Computed values

According to DFT (LDA), Te substituting for Bi in InBi [P4/nmm] (1 in 16) has a density of states within about 0.4 eV of the Fermi level of 0.352 states/eV per atom.
At the r2SCAN+D3(BJ) level, Ga8BiSe7 [Aem2] (far pair) shows a shortest distance between the two Bi atoms of 6.867 Å.
At the MS0 level, SrIn$_{2}$Bi [Pmmn] (remark: doubtful: it includes the strain energy of another functional's geometry) shows a formation energy of -0.37 eV/atom.
According to DFT-HSE06, SrYAgSe3 [P21/m] has a theoretical widest gap near the Fermi level of 1.740 eV and a theoretical gap between filled and empty levels of 1.740 eV.